1. ThMn3Ni2 in P6/mmm, double counting: fixed, kelvin: 600: r²SCAN+DMFT at 600 K with a fixed double counting spectral weight on magnetic ions normalised to the total at the poorer edge of the DMFT energy gap, assigned 0 if there is no gap or a broad band sets it 0.00 %
2. YRuVO6 in P-1: DFT (r2SCAN) ρ 5.10 g/cm3, E_hull (compound itself excluded from the hull) 122 meV per atom, E_coh per atom 6.04 eV atom⁻¹
3. Cr(BF4)F2 in P-1: r²SCAN+U ΔHf -3.01 eV atom⁻¹
4. Sc3Rh4Zn5 in P-3m1: DFT (r2SCAN) V/N 15.2 A^3/atom
5. CsAuI4O12 in P-1, triclinic: r²SCANh magnetization M 0.00 Bohr magnetons per atom
6. RbNdTa2O6 in P4/mmm, tetragonal: DFT (r2SCAN) ρ 6.90 g/cm3, E_hull (compound itself excluded from the hull) 158 meV per atom, DOS(EF) 0.19 per eV per atom
7. Cu2SiO3(SeO3) in P-1: r²SCAN+rVV10 magnetization M 0.00 Bohr magnetons per atom
8. RhBO3 in R-3c, rhombohedral, (10-14) facet: r²SCAN+rVV10 surface energy per unit area 1.66 J m-2